{"compound": "hydroxylated wurtzite ZnO(0001) surface with 5.6 OH per nm² in bridge sites", "system": "surface O atom (bonded to Zn, and to Si of the adsorbate; accepting an H bond from O; 0.6 Å above the adsorbate-free surface's top heavy atom) beside reacted SiH2Cl2 (split into ClH2Si (on O) and Cl (on Zn)), adsorbate coverage of 0.92 per nm²", "method": "r²SCAN+rVV10", "remark": "the slab has an unscreened polarization field; other products may be lower", "O–Zn bond length [Å]": 1.96, "O–Si bond length to the adsorbate [Å]": 1.59, "H···acceptor distance of the hydrogen bond accepted from O [Å]": 1.67}